Computed values

At the r2SCAN+U level, monoclinic Pb2MgPuO6 [P2_1/c, No. 14] shows a saturation magnetisation μ_0M_s of 0.17 T.

At the r²SCAN level, Ti4InAsN2 [P-6m2] shows a real part of the relative permittivity at 633 nm of 1.1 and an ε″(633 nm) of 21.

According to r²SCAN, LaMgRu [Cmce] has an unscreened plasma frequency of 2.02 eV, a v_F,rms of 2.36 ×10⁵ m/s, an interconnect figure of merit ρλ of 30.7 ×10⁻¹⁶ Ω m², a lowest plasma frequency ω_p of 1.77 eV, a highest plasma frequency ω_p in any direction of 2.35 eV and a product of resistivity and electron mean free path along the most favourable axis of 22.7 ×10⁻¹⁶ Ω m².

According to r2SCAN+rVV10, monoclinic NiCrSe2 [P2_1/c, No. 14] has a minimum Ni–Se interatomic distance of 2.32 Å and a minimum Cr–Se interatomic distance of 2.50 Å.

At the r²SCAN level, monoclinic La2ZnPdO6 [P2_1/c, No. 14] shows a B/G ratio of 2.68, a longitudinal wave velocity of 5.74 km s⁻¹, a S-wave velocity V_S of 2.86 km s⁻¹, a Debye sound velocity v_D of 3.21 km s⁻¹, a Debye temperature (Θ_D) of 413 K and a minimum lattice thermal conductivity of 1.2 W m-1 K-1.

According to r2SCAN+rVV10, orthorhombic BaDy2Te4 [Pnma, No. 62] has an average net Bader charge per Ba atom of 1.42 e, an average net Bader charge per Dy atom of 1.79 e and an average net Bader charge per Te atom of -1.25 e.

At the r2SCAN+U level, CaTiO(PO4) [C2/c] shows a calculated E_g of 2.0 eV.

According to r²SCAN, hexagonal Sc3Ni11Ge4 [P6_3/mmc, No. 194] has a heat of formation of -0.5 eV atom⁻¹.

At the r2SCAN+rVV10 level, triclinic C8H10Br2Cl4N6O2Pd [P-1, No. 2] shows an average net Bader charge per Pd atom of 0.65 e, an average net Bader charge per C atom of 0.95 e, an average net Bader charge per O atom of -1.23 e, an average net Bader charge per N atom of -1.32 e, an average net Bader charge per H atom of 0.43 e and an average net Bader charge per Br atom of 0.03 e.

According to r2SCAN+rVV10, monoclinic GeSiSe3 [C2/m, No. 12] has a CBM effective mass of 0.37 mₑ.

At the r2SCAN+rVV10 level, anti-K2NiF4-type Sr4P2O shows a modulus of rigidity of 38.0 GPa, an E of 93.1 GPa, a negative ratio of transverse to axial strain of 0.22, a D_calc of 3.90 g/cm^3, a modulus of hydrostatic compression of 56.2 GPa and an elastic anisotropy index Aᵁ of 0.20.

At the r2SCAN shifted to the HSE06 gap level, ScInS2 [R3m] shows a static index of refraction (electronic only) of 3.04, an optical permittivity ε_opt of 9.25, a 589 nm refractive index of 3.76, a birefringence Δn at long wavelengths of 0.087, a refractive-index anisotropy at 589 nm of 0.063 and an absorption threshold for vertical transitions at α = 1 μm⁻¹ of 2.22 eV.

At the r²SCAN level, hexagonal La3Pd2ZnIn3 [P-62m, No. 189] shows an average volume per atom of 24 Å³ per atom.

According to r2SCAN + spin-orbit coupling, cubic PdCr2S4 [Fd-3m, No. 227] has an orbital magnetic moment of palladium with spins along the a axis of 0.057 μ_B and an orbital magnetic moment of chromium with spins along the a axis of -0.015 μ_B.

According to r²SCAN, orthorhombic HfZr2Rh2PdAl3 [Amm2, No. 38] has a 5d orbital population per Hf atom (occupied states) of 2.9, an occupied Hf 5d band centre relative to E_F of -2.62 eV, a 4d orbital population per Zr atom (occupied states) of 2.9, an occupied Zr 4d band centre relative to E_F of -2.45 eV, a 4d orbital population per Rh atom (occupied states) of 8.3 and an occupied Rh 4d band centre relative to E_F of -3.10 eV.

According to r2SCAN+U, monoclinic chromium niobate (CrNbO4) [C2/m, No. 12] has a V_zz(Cr) of 0.61 ×10²¹ V/m², an asymmetry parameter η of the Cr EFG tensor of 0.94, a size of the Cr NMR quadrupolar coupling C_Q of 2.20 MHz, a max. NQR freq. (Cr) of 1.25 MHz, a V_zz(Nb) of 1.46 ×10²¹ V/m² and an asymmetry parameter η of the Nb EFG tensor of 0.99.

At the r2SCAN+rVV10 level, Tl2PaNp2Se6 [C2/m] shows a minimum Pa–Se interatomic distance of 2.87 Å, a minimum Np–Se interatomic distance of 2.93 Å and a minimum Tl–Se interatomic distance of 3.29 Å.

According to r2SCAN+U, CdCr2SnO6 [R3] has an E_hull of 75 meV per atom, a D_calc of 6.47 g/cm^3 and a formation energy with SOC of -1.995 eV atom⁻¹.

According to r²SCAN, cubic MgRuRhSb [F-43m, No. 216] has a heat of formation of -0.4 eV atom⁻¹.

According to r²SCAN, MgRh6Sb4 [P-6m2] has an abs. cross section per particle volume (small sphere in water, 400–700 nm) of 14 μm²/μm³ and an abs. cross section per particle volume (small sphere in water, 700–1350 nm) of 5.5 μm²/μm³.

At the r²SCAN level, tetragonal WFe3 [P4/mmm, No. 123] shows a ρ × λ (worst axis) of 10.9 ×10⁻¹⁶ Ω m² and a spin polarization of the current of 17 %.

According to r²SCAN, triclinic Cu6OF11 [P1, No. 1] has an average net Bader charge per Cu atom of 1.45 e, an average net Bader charge per O atom of -0.90 e and an average net Bader charge per F atom of -0.71 e.

According to r²SCAN, orthorhombic MgP6N12H4 [Cmce, No. 64] has a hole mass parallel to the c-axis of 1.2 mₑ, a m_h* (∥ a) of 2.4 mₑ and a hole effective mass along [010] of 7.2 mₑ.

At the r2SCAN+rVV10 level, monoclinic Rb3InSe3 [C2/m, No. 12] shows a 4p orbital population per Rb atom (occupied states) of 6.0, a DOS-weighted average of E − E_VBM over occupied Rb 4p states of -10.39 eV, a 5s orbital population per In atom (occupied states) of 1.0, a DOS-weighted average of E − E_VBM over occupied In 5s states of -5.31 eV, a 5p orbital population per In atom (occupied states) of 1.7 and a 4p orbital population per Se atom (occupied states) of 5.0.